First-principles data

Q: What does rev-vdW-DF2 give for an ordered monolayer of the carboxylic acid C3H6O2 (R-COOH → RCOO* + ½ H2, R = ethyl) on bare Ag(111) (4.63 molecules per nm², 1 per cell)?
A: The mean number of bonds to the surface is 2 per molecule and the mean bond length from the molecule's O to the surface's Ag is 2.21 Å.

Q: What does rev-vdW-DF2 give for an ordered monolayer of the carboxylic acid C7H6O2 (R-COOH → RCOO* + ½ H2, R = phenyl) on adsorbate-free TiC(100) (3.57 molecules per nm², 1 per cell)?
A: The mean number of bonds to the surface is 2 per molecule and the mean bond length from the molecule's O to the surface's Ti is 2.05 Å.

Task: estimate the rev-vdW-DF2 result for an ordered monolayer of the phosphonic acid C6H7O3P (R-PO(OH)2 → RPO3H* + H*, R = phenyl, H* on a surface anion) on bare β-Ga2O3(010) (4.37 molecules per nm², 3 per cell) (remark: protons moved, so the layer isn't quite the equation's product).
Answer: mean number of bonds to the surface 1.33 per molecule and mean bond length from the molecule's O to the surface's Ga 1.90 Å

Q: What does rev-vdW-DF2 give for an ordered monolayer of the carboxylic acid C12H24O2 (R-COOH → RCOO* + H*, R = undecyl, H* on a surface anion) on bare (0001) surface of α-Al₂O₃ (2.56 molecules per nm², 1 per cell)?
A: The mean number of bonds to the surface is 2 per molecule and the mean bond length from the molecule's O to the surface's Al is 1.88 Å.